Simulation summary

Within DFT-r2SCAN, γ-HMnO₂ is found to have a largest spin moment on one atom of 3.207 μB. A neutral P-site vacancy (VP) (next to 1 Ga and 3 In) in ordered In₀.₂₅Ga₀.₇₅P₀.₇₅As₀.₂₅ (P3m1, #156) (32-atom cell, from the pure elements) was studied in PET-OMat-S (machine-learned potential), where its defect formation energy equals 1.84 eV.